Simulation summary

compound; case; functional; remark; result
Si(111) with one H bonded to every outermost Si atom; "etch step (*Si)SiF3 + HF(g) → *SiH + SiF4(g) (HF breaking the last Si-Si back bond; once the site has reacted with 2 HF), 1.15 nm² slab cell"; transition-state theory on r²SCAN+rVV10; this method missed its lab check on barriers; "log10 of the rate in s⁻¹ at which a free site reacts over the barrier with the gas at 1 Torr, 25 °C -17.8; log10 of the rate in s⁻¹ at which a free site reacts over the barrier with the gas at 1 Torr, 250 °C -9.1; log10 of the rate in s⁻¹ at which a free site reacts over the barrier with the gas at 1 Torr, 600 °C -4.3; log10 of the surface reaction rate constant in s⁻¹ at 25 °C, from the adsorbed state -12.2; log10 of the surface reaction rate constant in s⁻¹ at 250 °C, from the adsorbed state -2.1"
α-cristobalite SiO2(101) with 4.9 Q3 silanols per nm²; "etch step (*CH2)2(*O)SiF + CH3F(g) → (*CH2)(*O)SiF2 + *CH2(CH3) (CH3F breaking the Si-C back bond; CH2 in place of two of the site's O neighbours), 1.63 nm² slab cell"; transition-state theory on ωB97M-V//r²SCAN+rVV10; r2SCAN+rVV10 missed its lab check on barriers; "log10 of the rate in s⁻¹ at which a free site reacts over the barrier with the gas at 1 Torr, 25 °C -52.0; log10 of the rate in s⁻¹ at which a free site reacts over the barrier with the gas at 1 Torr, 250 °C -28.9; log10 of the rate in s⁻¹ at which a free site reacts over the barrier with the gas at 1 Torr, 600 °C -16.3; log10 of the surface reaction rate constant in s⁻¹ at 25 °C, from the adsorbed state -48.6; log10 of the surface reaction rate constant in s⁻¹ at 250 °C, from the adsorbed state -22.9; log10 of the surface reaction rate constant in s⁻¹ at 600 °C, from the adsorbed state -9.1"
Si(001)-(2×1) with all other surface sites capped by H; "reaction Ge2H6(g) → GeH3* + GeH3* (dissociative adsorption; GeH3 goes to the Si atom and GeH3 to the Ge atom) at the two atoms of one dimer (bare Si and bare Ge), in-plane supercell area 2.36 nm²"; transition-state theory on RPBE//r²SCAN+rVV10; "r2SCAN+rVV10 missed its lab check on barriers; a lower path may exist"; "decadic logarithm of the rate per available site in 1/s, from the gas phase over the barrier, at 1 Torr and 400 °C -4.3; decadic logarithm of the rate per available site in 1/s, from the gas phase over the barrier, at 1 Torr and 600 °C -2.9; decadic logarithm of the rate per available site in 1/s, from the gas phase over the barrier, at 1 Torr and 800 °C -1.9; decadic logarithm of the rate per available site in 1/s, from the gas phase over the barrier, at 1 Torr and 1000 °C -1.2"